[GGA-PBEsol] CaBa₂O₃ in #15 (remark: without LO-TO splitting): ω_max(Γ) = 552 cm^-1
[HSE] MnPt in #221 (remark: not the ground state; without LO-TO splitting): ω_max(Γ) = 209 cm^-1